Computed values

[GGA-PBEsol] TiWSi2O8 [Pmm2], 2 + 2 superlattice: total magnetic moment per atom = 0.02 Bohr magnetons per atom
[GGA-PBEsol] YGa2 [Fd-3m]: D_calc = 6.683 g/cm^3, average nearest-neighbour interatomic distance = 2.873 Å, a-axis lattice constant = 7.685 Å, average distance between Y and its 16 nearest neighbours = 3.222 Å
[GGA-PBEsol] Mg4Ta2Pd3Pt3 [Pmma, #51], 2 + 2 superlattice: mean density of states in a window of roughly ±0.4 eV centred on E_F = 0.442 states/eV per atom
[PET-MAD-S 1.6 (machine-learned potential)] ordered In2Se0.5S0.5 [R3m, #160], 1 + 1 superlattice: atomic volume = 26.9 Å3/atom
[SG4] ordered Ba0.5Sr0.5Zn2Bi2 [P4/mmm, #123], 1 + 1 superlattice (remark: doubtful: the k-mesh, or the interpolation on it, may be too coarse): mean density of states in a window of roughly ±0.4 eV centred on E_F = 0.316 states/eV per atom
[PET-OMat-S (machine-learned potential)] ordered AgAl0.5In0.5Se2 [Pm, #6], 1 + 1 superlattice: atomic volume = 27.6 Å3/atom
[GGA-PBEsol] Th2CuAgP2O2 [P-4m2]: atomic volume = 16.0 Å3/atom
[GGA-PBEsol] TaAu3Zn2 [P4/mmm, #123]: mean density of states in a window of roughly ±0.4 eV centred on E_F = 0.382 states/eV per atom
[r²SCAN] ordered Hf0.5Ti0.5Cr2 [Pmma, #51], 2 + 2 superlattice: Θ_D (elastic) = 404.4 K
[optB88-vdW] HfGe [Pnma, #62]: mean density of states in a window of roughly ±0.4 eV centred on E_F = 0.293 states/eV per atom
[r²SCAN+rVV10] PbSnTeSe [Cm, #8]: average distance between Te and its 3 nearest neighbours = 3.032 Å
[PBEsol+DMFT] LuScMn2Ru2Si2Ge2 [P2, #3], 2 + 2 superlattice: calculated E_gap = 0.00 eV